First-principles data

Within r2SCAN on r2SCAN+rVV10 geometries, a surface O atom (bonded to 2 Si, and to Al of the adsorbate; 1.0 Å below the adsorbate-free surface's top heavy atom) beside intact adsorbed AlMe2(OiPr) on amorphous SiO2 with 4.1 OH per nm² (coverage 0.69 per nm²) (remark: one small patch, and a learned potential made the glass; the surface is metastable, as it has a lower form; at best metastable, as a reacted form is lower) is found to have a ground-state Bader charge of O of -1.64 e and a Bader charge of O with the core hole (hole charge included) of -0.95 e.